Computed values

Crystal & Symmetry & Case & Method & Remark & Result \\
\hline
C & Fd-3m & H–S complex (H(i)–S(C)), charge -1, Cs symmetry, local vibrational mode: the 3rd highest of 3, a bend or wag of H across its bond to S & RPBE at r2SCAN's lattice & - & harmonic vibrational frequency 1691 cm⁻¹ \\
aqueous-phase reaction of H2O with SiH2(SiH3)-SiH3 (Si cluster model) that breaks the Si-Si bond & - & 6 further explicit waters, in pure water, an alternative to the lowest path found, associative path & ωB97M-V/SMD//B3LYP-D4 & this method missed its lab check & effective activation Gibbs energy at 25 °C (maximum rise above the lowest preceding minimum, reactants included) 121.4 kJ/mol \\
amorphous SiOCN network in which 11% of the atoms are hydrogen (simulation cell Si40O40N18C10H14) & - & reaction Si-O + HCl → Si-Cl + H-O of one molecule with one Si-O bond, at one 1.62 Å bond picked for a low transition state, with the attacked Si bonded to 3 O and 1 N, and the leaving O to 2 Si at an angle of 111° to the bond & r2SCAN on r2SCAN+rVV10 geometries & barely checked against measurements; the glass is a bond-switching model; probably about 0.2 eV too low, to judge by coupled cluster on molecules; the attacked bond doesn't fully break & energy of the transition state with respect to the separated reactants (free molecule and glass) 0.82 eV; activation energy Ea from the lowest-energy pre-reaction state at the bond 0.94 eV \\
Al3Ni2 & P-3m1 & vacancy-mediated Ru diffusion, on Al's site, paired with a vacancy of Al & r2SCAN & this method missed its lab check & activation energy for diffusion with a frozen-in vacancy concentration 0.99 eV \\
α-cristobalite SiO2(101) with 4.9 F per nm² & - & etch step (*O)SiF3 + F(g) → *O• + SiF4(g) (F• breaking the last Si-O back bond, from the Si side; once the site has reacted with 2 HF), 1.63 nm² cell & r2SCAN+rVV10 & - & zero-point correction to the activation barrier from the adsorbed state -0.02 eV; ΔZPE‡ (separated reactants → TS) 0.00 eV; ZPE correction to the adsorption energy before reaction 0.02 eV; ZPE correction to the reaction energy (separated reactants → separated products) 0.00 eV \\
4H-CSi & P63mc & C interstitial neighboring a vanadium-on-Si substitution, 4H polytype, charge +2, Cs symmetry, local vibrational mode: the highest of 3 found about its light atoms & r2SCAN & further local modes may be missing & harmonic isotopic shift Δν relative to ¹²C on ¹³C labeling of the defect's C atom -35.1 cm⁻¹; change in harmonic wavenumber when one carbon-12 atom 1.44 Å from the defect's carbon is replaced by carbon-13 -10.6 cm⁻¹ \\
rhombohedral perovskite AlLaO3 & - & vacancy–Mg complex (V(Al)–Mg(Al)), in its lowest form at each charge & HSE06 & the pair may not be bound; not checked against measurements & charge-state transition level (4−/2−) referenced to the VBM 1.53 eV \\
a shorted capacitor of wurtzite Ga0.67Sc0.33N (0001) between Ti-ended TiB2(0001) electrodes & - & 8 cation planes thick, ordered alloy with zigzag chains of the rarer cation, AlB2-type TiB2 strained to fit the film, single domain & spin-polarized r2SCAN+rVV10 on geometries relaxed without spin & the same calculation in r2SCAN+rVV10 missed its lab check; the electrode is strained by up to 5.3%; an interface reacted; rough, as the potential in the film isn't linear; includes any change in the interface's bonding & ΔφBn on switching P from pointing toward the electrode to pointing away from it -0.40 eV \\